CsSm5Te8 (C2/m) was studied in r2SCAN+rVV10 (remark: 4f levels left out), where its calculated band-gap energy equals 1.21 eV.
Within DFT (r2SCAN), Sc3B4O (P63/mmc) is found to have a r2SCAN resistivity of a square wire of width 8 nm at 300 K, including any spin-orbit correction of 40.9 micro-ohm cm, a Drude relaxation time at 300 K (r2SCAN, with any spin-orbit correction) of 20.3 fs, a Ziman resistivity ρe-ph at T = 77 K (r²SCAN plus SOC correction, if any) of 0.53 micro-ohm cm, a Drude plasma frequency from r2SCAN, SOC-corrected where applicable of 3.49 eV, a phonon-limited TCR at 300 K of 0.524 % per K and a maximum-to-minimum directional resistivity ratio from r2SCAN with any spin-orbit coupling correction of 1.19.
Ga2As2HBr (R3m) was studied in HSE06+D3, where its V/N equals 21.8 Å3/atom.
FeCu (P4/mmm) (double counting: fixed, bands: r2scan, kelvin: 600) was studied in r2SCAN+DMFT at 600 K with a fixed double counting, where its sensitivity of the electrical resistivity to a factor-of-ten decrease in the assumed scattering rate equals 7 %, its paramagnetic PF (DMFT, 600 K) equals 0.0 μW/(cm K²) and its κel (DMFT, PM phase, T = 600 K) equals 13.9 W/mK.
HgCd2SeS2 (Imm2) was studied in r2SCAN+rVV10, where its bulk modulus B equals 59 GPa.
Within r2SCAN+rVV10, BaPdS2 (Cmcm) is found to have a volumetric mass density of 5.05 g/cc, a signed distance to the hull of all other phases (positive above) of 15 meV atom⁻¹ and a cohesive energy per atom of 4.65 eV/atom.
Ta2VB2 (P4/mbm) was studied in DFT (r2SCAN), where its root-mean-square Fermi speed ⟨v_F²⟩^(1/2) equals 5.24 10⁵ m/s, its plasma frequency for light polarized along a equals 4.03 eV, its plasma frequency along the b axis equals 4.03 eV and its plasma frequency ωp along c equals 4.69 eV.
MgAl2GeN4 (I-42m) was studied in DFT (r2SCAN), where its shear modulus G equals 109 GPa and its elastic modulus equals 275 GPa.
Within DFT (r2SCAN), NaInTe2 (I-42d) is found to have a heat of formation of -0.75 eV/atom.
Within DFT (r2SCAN), C15 LaRh2 is found to have a heat of formation of -0.73 eV/atom.
Within r2SCAN+rVV10, the (100) surface of SbOF (P21/c) is found to have a VBM depth below vacuum of 7.50 eV.
Within Boltzmann equation in r2SCAN+U, Y2Cu2O5 (Pnma) is found to have a relative coherence contribution to the lattice thermal conductivity at 300 K (r2SCAN+U) of 7 % and a mode-averaged phonon linewidth normalized by frequency at 300 K in r2SCAN with a Hubbard U correction of 2.4 %.